DFT results

DFT (PBEsol) gives rhombohedral InScO3 (space group R3c) (P = 5 GPa) a (V − V_0)/V_0 of -2.703 %.

PET-OMat-S (machine-learned potential) predicts that tetragonal FeMn2CSi (space group P4/mmm) has a softest optical mode frequency at q = 0 (negative if unstable) of -85.38 cm^-1.

PBE+D3(BJ) predicts that monoclinic ordered W0.75Mo0.25Te0.25Se1.75 (space group Pm) (ε_biax = -3% in the (001) plane) has a longest Se bond length in the first coordination shell of 2.613 Å and a relative change in the (001) interplanar spacing of 2.859 %.

PET-OMAD-S+D3(BJ) (machine-learned potential) predicts that tetragonal ordered In0.25Ga0.25Al0.5N (space group P-42m) has a volume of 12 Å^3/atom.

DFT (PBE) predicts that rhombohedral BiFeO3 (space group R3c) (-0.5% [11-20] uniaxial strain) (remark: not the ground state) has a magnetic moment of 0.8 μ_B/atom. In experiments on BiFeO3 (perovskite), the saturation moment per atom is 0.01 μB (in a saturating field, 5 K, weak ferromagnetism of canted antiferromagnet, epitaxial film, SQUID magnetometry).

mBJ predicts that orthorhombic Si2GeO6 (space group C222) (ε_biax = +2% in the (010) plane) (remark: doubtful) has a direction-averaged hole mass m_h (harmonic mean) of 3.735 m0.

rev-vdW-DF2 gives orthorhombic ZnGeO2 (space group Cmc21) (in the unit cell of SnGeO2) a conduction-band effective mass of 0.75 m0.

DFT (PBEsol) gives cubic CsRbPtCl6 (space group F-43m) (remark: without LO-TO splitting) an ω_max(Γ) of 336 cm^-1.

optB86b-vdW gives orthorhombic YScIn2N4 (space group Pmm2) (+1.6% uniaxial deformation along [100], cell otherwise fixed) a strain energy E_s of 3.317 meV/atom and a uniaxial stress (+ tensile, − compressive) of 5.346 GPa.

PBE+U predicts that rhombohedral Na2NiSe2O6 (space group R-3m) has a lattice parameter along the a axis of 5.496 Å and a cell parameter along the c axis of 17.16 Å.

MACE-MPA-0 (machine-learned potential) predicts that Ti2SiO (space group Cmmm) (remark: doubtful: it relaxed to a cell whose proportions differ from the given one's by over 8%; without LO-TO splitting) has an ω_max(Γ) of 516 cm^-1.

r2SCAN meta-GGA gives orthorhombic ordered Ta0.25Nb0.75C (space group Pmmm) an electronic density of states near the Fermi level (within about 0.2 eV) of 0.333 states/eV per atom.

DFT (PBEsol) gives orthorhombic Zn2AgBiO4 (space group Pmc21) (ε_biax = +1.5% in the (001) plane) an electronic density of states near the Fermi level (within about 0.4 eV) of 0.316 states/eV per atom, a strain energy E_s of 3.013 meV/atom and an average in-plane stress (tensile positive) of 2.534 GPa.

PET-OMat-S (machine-learned potential) predicts that PbRuO3 (space group Pm-3m) has a Voigt–Reuss–Hill shear modulus of 51.40 GPa, a modulus of elasticity (Hill average) of 139.7 GPa, a stiffness matrix element C11 of 227.1 GPa, a stiffness matrix element C12 of 133.6 GPa and a stiffness matrix element C44 of 54.75 GPa.

DFT (PBEsol) gives Li7Mg (space group P-6m2) (+0.8% biaxial strain in the (0001) plane) an electronic density of states near the Fermi level (within about 0.2 eV) of 0.494 states/eV per atom.

DFT (PBEsol) gives tetragonal Hf5SiN8 (space group I-4) (remark: doubtful: it includes the strain energy of another functional's geometry) an E_form of -1.6 eV per atom.